Within r²SCAN, Ca7Mg2SN5 (P1, No. 1) (closely spaced impurity pair) (remark: doubtful: the reference from which the result counts may be unsound) is found to have an interaction energy of the pair (negative for attraction) of 0.702 eV. A nanosheet of Zr6S3Se8Cl (distant pair) was studied in GGA-PBEsol (remark: doubtful), where its interaction energy of the pair (negative for attraction) equals 0.289 eV. Within HISS, Sr2NiPt5Ga8 (Cm) (middle pair) (remark: doubtful: it includes the strain energy of another functional's geometry) is found to have an interaction energy of the pair (negative for attraction) of -0.252 eV. Within PET-MAD-S 1.6 (machine-learned potential), Sc7TaPt2Pd4Zn2 (Cm, No. 8) (closely spaced impurity pair) (remark: doubtful: the cells may differ in a second way, such as a distortion that only some of them made, so their differences needn't come from the stated change) is found to have an interaction energy of the pair (negative for attraction) of -0.116 eV. the Ir-Cu-Al-Ga compound Ir6Cu6Al11Ga (P1, No. 1) (middle dopant pair) was studied in PET-MAD-S 1.6 (machine-learned potential) (remark: doubtful: the cells may differ in a second way, such as a distortion that only some of them made, so their differences needn't come from the stated change), where its interaction energy of the pair (negative for attraction) equals -0.222 eV. Cu10Sn5Te13I2 (Cm) (middle pair) was studied in PET-MAD-S 1.6 (machine-learned potential), where its interaction energy of the pair (negative for attraction) equals -0.364 eV. Sc6Al2PO11 (P1, No. 1) (closely spaced impurity pair) was studied in r2SCAN+rVV10 (remark: doubtful: it includes the strain energy of another functional's geometry), where its interaction energy of the pair (negative for attraction) equals -3.529 eV. Within GGA-PBEsol, the Ca-La-Ag-Ga compound Ca5LaAg4Ga2 (Cmmm, No. 65) (closely spaced impurity pair) (remark: doubtful) is found to have an interaction energy of the pair (negative for attraction) of 0.006 eV. Ru4SeCl9Br2 (Cm, No. 8) (closely spaced impurity pair) was studied in rVV10 (remark: doubtful: the reference from which the result counts may be unsound), where its interaction energy of the pair (negative for attraction) equals 0.029 eV. NaGa5S9 (P1) (close pair) was studied in PET-MAD-S 1.6 (machine-learned potential), where its interaction energy of the pair (negative for attraction) equals 0.639 eV. Within HSE06, hafnium cadmium silicide (Hf5CdSi4) (P1, No. 1) (closely spaced impurity pair) (remark: doubtful: it includes the strain energy of another functional's geometry) is found to have an interaction energy of the pair (negative for attraction) of 1.461 eV. Within GGA-PBEsol, ScAg5O9 (P1) (close pair) is found to have an interaction energy of the pair (negative for attraction) of -0.212 eV. Cu4Zn2Si2TeSe7 (P1, No. 1) (closely spaced impurity pair) was studied in r²SCAN (remark: doubtful: the reference from which the result counts may be unsound), where its interaction energy of the pair (negative for attraction) equals 0.135 eV. Within HSE06, Ag4Te11SI4 (P1, No. 1) (closely spaced impurity pair) (remark: doubtful: the reference from which the result counts may be unsound) is found to have an interaction energy of the pair (negative for attraction) of -0.087 eV. Ga9Al6P3As10Te2 (P1) (close pair) was studied in r²SCAN (remark: doubtful: a label or description may not fit the structure that was computed), where its interaction energy of the pair (negative for attraction) equals 0.091 eV. Within SOGGA11, strontium copper silver arsenide (Sr2Cu7AgAs4) (Pm, No. 6) (middle dopant pair) (remark: doubtful: it includes the strain energy of another functional's geometry) is found to have an interaction energy of the pair (negative for attraction) of -0.032 eV. Within HSE06, Mg4Cd4S2AsTe5 (C2, No. 5) (distant pair) (remark: doubtful: it includes the strain energy of another functional's geometry) is found to have an interaction energy of the pair (negative for attraction) of -0.048 eV. Within rMS-RPBEl, Al7GeC4O4 (Cm, No. 8) (closely spaced impurity pair) (remark: doubtful: it includes the strain energy of another functional's geometry) is found to have an interaction energy of the pair (negative for attraction) of -0.822 eV. Nb5AsTe2 (P1, No. 1) (middle dopant pair) was studied in PET-MAD-S 1.6 (machine-learned potential), where its interaction energy of the pair (negative for attraction) equals -0.138 eV. Within HSE06, Sc25Cd2N27 (R-3m) (far pair) (remark: doubtful: it includes the strain energy of another functional's geometry) is found to have an interaction energy of the pair (negative for attraction) of -0.002 eV. Within HSEsol, the Zr-Ti-Pd-In compound Zr10Ti2PdIn3 (Pmm2, No. 25) (distant pair) (remark: doubtful: it includes the strain energy of another functional's geometry) is found to have an interaction energy of the pair (negative for attraction) of -0.092 eV. Nb2Si25C27 (R3m) (far pair) was studied in GGA-PBEsol, where its interaction energy of the pair (negative for attraction) equals -0.032 eV. Sr3V2AsO7 (Cm) (far pair) was studied in PET-OMat-S (machine-learned potential), where its interaction energy of the pair (negative for attraction) equals -0.637 eV. Within MS1, the Sc-Ni-Pt-Au compound Sc9Ni3PtAu5 (Cm, No. 8) (closely spaced impurity pair) (remark: doubtful: it includes the strain energy of another functional's geometry) is found to have an interaction energy of the pair (negative for attraction) of 0.104 eV. Within HSE06, Ti7VMo4Co4 (Immm) (close pair) (remark: doubtful: it includes the strain energy of another functional's geometry) is found to have an interaction energy of the pair (negative for attraction) of 0.055 eV. magnesium silver bismuth selenide (MgAg5Bi2Se8) (I-4m2, No. 119) (distant pair) was studied in PET-OMat-S (machine-learned potential), where its interaction energy of the pair (negative for attraction) equals -0.025 eV. Within r2SCAN+D3(BJ), Ti3Sn12S15P2Se13 (Cm, No. 8) (closely spaced impurity pair) is found to have an interaction energy of the pair (negative for attraction) of -0.308 eV. Ga3Al2B10P15 (P1) (far pair) was studied in PET-OMat-S (machine-learned potential), where its interaction energy of the pair (negative for attraction) equals -0.057 eV. the Au-Ag-Zn-Ni compound Au6Ag15Zn10Ni2 (P1, No. 1) (distant pair) was studied in r²SCAN (remark: doubtful), where its interaction energy of the pair (negative for attraction) equals 0.059 eV. Mg3Cd3Hg9P2Te13 (P1, No. 1) (distant pair) was studied in r²SCAN (remark: doubtful), where its interaction energy of the pair (negative for attraction) equals -0.327 eV. Cd4Zn3SeS6 (C2, No. 5) (middle dopant pair) was studied in HISS (remark: doubtful: it includes the strain energy of another functional's geometry), where its interaction energy of the pair (negative for attraction) equals 0.005 eV. Within HSE06, magnesium nickel rhodium phosphide (Mg5NiRh5P) (C2/m, No. 12) (middle dopant pair) (remark: doubtful: it includes the strain energy of another functional's geometry) is found to have an interaction energy of the pair (negative for attraction) of -0.020 eV.